SiC (silicon carbide) (F-43m), Ti_Si at the (110) APB, after sliding sideways from the ideal structure, charge 0
functional: DFT (r2SCAN)
distance from Ti to its nearest atom (on the site nearest the fault plane): 1.997 Å
distance from Ti to its nearest atom (far from the fault): 1.999 Å
relaxation volume (far from the fault): 5.3 Å³

W (tungsten) (Im-3m), titanium replacing tungsten at the pure edge (1/2)⟨111⟩ dislocation, Burgers vector 1/2⟨111⟩, line along ⟨112⟩, glide plane (110), one defect per 7.7 Å of line
functional: DFT (PBEsol)
distance from Ti to its nearest atom (in the bulk): 2.73 Å
Löwdin charge of Ti (in the bulk): 0.30 e

Pt (platinum) (Fm-3m), Ti_Pt at the 60° 1/2⟨110⟩ dislocation, Burgers vector 1/2⟨110⟩, line along ⟨110⟩, glide plane (111), one defect per 8.3 Å of line
functional: DFT (PBEsol)
distance from Ti to its nearest atom (in the bulk): 2.72 Å
Löwdin charge of Ti (in the bulk): 0.36 e